According to r²SCAN+rVV10, NaCl-type SiTe(111) surface has a surface energy of 0.46 J/m².

According to r²SCAN, LaFe₂H₆(0001) surface (space group No. 191) has a surface energy of 1.36 J/m².

According to r²SCAN, VRh₈(411) surface (space group No. 139) has a surface energy of 2.49 J/m².

At the r²SCAN level, Ba₂MgC₆O₆N₆(011̄5) surface (space group No. 148) shows a surface energy of 0.45 J/m².

At the r²SCAN level, the (100) surface of Ag2SnSe2S (space group Cmc21) shows a surface energy of 0.14 J/m².

According to r²SCAN, RbUO₃(100) surface (space group No. 221) has a surface energy of 0.86 J/m².

According to r²SCAN+U, MnTi₃V₂(PO₄)₆(101̄4) surface (space group No. 146) has a surface energy of 0.70 J/m².

At the r²SCAN level, ThAu₂Cd(110) surface (space group No. 225) shows a surface energy of 1.10 J/m².

According to r²SCAN+rVV10, the (01-12) surface of Ca5Y3Se8 (space group R-3m) has a surface energy of 0.64 J/m².

According to r²SCAN, Cu₃Ni₄ZrO₁₂(110) surface (space group No. 204) has a surface energy of 1.50 J/m².

According to r²SCAN, the (001) surface of MnTl3 (space group P42/mnm) has a surface energy of 0.53 J/m².

According to r²SCAN, ScAuGe(101̄3) surface (space group No. 186) has a surface energy of 1.30 J/m².

At the r²SCAN level, the (210) surface of Fe13Ga3 (space group Pm-3m) shows a surface energy of 2.21 J/m².

According to r²SCAN, the (103) surface of WRu5Si4 (space group P4/mmm) has a surface energy of 2.41 J/m².

According to r²SCAN+rVV10, Al₂CS(101) surface (space group No. 122) (remark: may be polar) has a surface energy of 2.00 J/m².

At the r²SCAN level, the (10-13) surface of Ni2Ga (space group P63/mmc) (no spin) shows a surface energy of 1.89 J/m².

At the r²SCAN level, C36 HfZn₂(112̄0) surface shows a surface energy of 1.79 J/m².

According to r²SCAN, Ti₂Al(101̄3) surface (space group No. 194) has a surface energy of 2.20 J/m².

At the r²SCAN level, Fe₂Co₂Ge(011̄8) surface (space group No. 166) shows a surface energy of 2.19 J/m².

According to r²SCAN, the (001) surface of Sr3SiS4 (space group Pmmm) (remark: perhaps lowered by a distortion) has a surface energy of 0.78 J/m².

At the r²SCAN level, the (102) surface of V5Mn4Os (space group P4/mmm) shows a surface energy of 2.56 J/m².

According to r²SCAN, the (103) surface of Tc2FeAl3 (space group Pmmm) has a surface energy of 1.94 J/m².

At the r²SCAN level, Ta₆Cu₈Be₁₅(311) surface (space group No. 225) shows a surface energy of 2.85 J/m².

According to r²SCAN+rVV10, Tm₂NiSn₆(150) surface (space group No. 65) (ISPIN = 1) has a surface energy of 1.12 J/m².

According to r²SCAN+rVV10, Li₂CuSb(221) surface (space group No. 216) (remark: may be polar) has a surface energy of 0.73 J/m².

At the r²SCAN+rVV10 level, GeI₂Br₂(203̄) surface (space group No. 15) shows a surface energy of 0.12 J/m².

According to r²SCAN+rVV10, Mg₂HgTe₂Se(110) surface (space group No. 36) has a surface energy of 0.34 J/m².

At the r²SCAN level, V₈Cr(110) surface (space group No. 139) shows a surface energy of 2.53 J/m².

At the r²SCAN level, MnCoB₃(111) surface (space group No. 63) shows a surface energy of 1.75 J/m².

At the r²SCAN+rVV10 level, the (10-11) surface of Bi4GeTe7 (space group P-3m1) shows a surface energy of 0.48 J/m².

According to r²SCAN, the (0001) surface of ZnTi6N4 (space group P63/mmc) has a surface energy of 1.44 J/m².

At the r²SCAN level, the (111) surface of TaCu3 (space group Fm-3m) shows a surface energy of 2.31 J/m².